{"formula": "the reaction SiCl2OCH(CH3)2* → SiClOCH(CH3)2* + Cl* on Si/Ti-terminated Ti5Si3(0001)", "xc": "rev-vdW-DF2", "remark": "not checked against measurements; the program warned about an electronic state", "reaction energy (each species adsorbed separately) [eV]": -1.41}
{"formula": "gas-phase reaction Hf(CH3O)(MeCp)2(CH3) + Si(O)(OSiH3)2 → Hf(OSi(CH3)(OSiH3)2)(CH3O)(MeCp)2", "case": "second reactant: a molecular model of a silanone, which is an Si=O; surface modeled: silica", "xc": "ωB97X-D3(BJ)", "Hf-C distance (reacting bond in the first reactant) [Å]": 2.27, "Hf-C Mayer bond order (reacting bond in the first reactant)": 1.07, "Hirshfeld charge on the Hf in the first reactant [e]": 0.56}
{"formula": "AlH(CH₃)₂(ads) → AlH(CH₃)(ads) + CH₃(ads) on the Al-terminated (110) surface of Al₃Ti at a N(CH₃)₂ precoverage of 3.6 nm⁻²", "case": "in-plane cell area 1.4 nm²", "xc": "harmonic transition-state theory on r2SCAN+rVV10//rev-vdW-DF2", "remark": "the same calculation in rev-vdW-DF2 missed its lab check on clean surfaces' barriers; the layer rearranges into a higher form than its reference, and a lower one may exist; the saddle has no imaginary mode on a rigid slab", "log10 of the backward rate constant in s⁻¹ (300 °C, per site at unit coverages)": 7.6}
{"formula": "the reaction (CH3)3CNH2* → (CH3)3CNH* + H* on Mo(110) precovered with 1.1 PhMe per nm²", "case": "1.75 nm² cell", "xc": "rev-vdW-DF2", "remark": "this method missed its lab check on clean surfaces' barriers", "activation barrier from the adsorbed reactant [eV]": 0.63}